An O atom (bonded to 4 In; 2.95 Å from the defect) at interstitial H (charge -1; as H on metal; nearest metals In at 1.8 Å, In at 2.1 Å, In at 3.1 Å, In at 3.5 Å and In at 3.7 Å) in amorphous In-Ga-O with In:Ga = 3:1 was studied in r²SCAN (remark: not checked against measurements; a learned potential made the glass; usually not the lowest form at this charge; without the cell's charged background, about 0.2 eV higher per unit of positive charge; with the core hole its sign may differ), where its initial-state oxygen 1s core-electron binding energy minus its mean value in the film without defects equals -0.29 eV and its change in the atom's initial-state O 1s binding energy on introducing the defect equals -0.22 eV.
The reaction Ge-H* + Ge2H6 → Ge-GeH3* + GeH4 on 2×1-reconstructed Ge(100) with both atoms of each dimer terminated by one H apiece (supercell area 1.28 nm², p$_{gas}$ = 10 Pa) was studied in transition-state theory on r2SCAN+rVV10 (remark: this method missed its lab check on sticking probabilities; a lower path may exist; with estimated vibrations), where its log10(ν / s⁻¹) of the reaction out of the adsorbed state at 250 °C equals 12.3 and its base-10 logarithm of the unimolecular rate constant from the adsorbed state in s⁻¹ at 250 °C equals -8.2.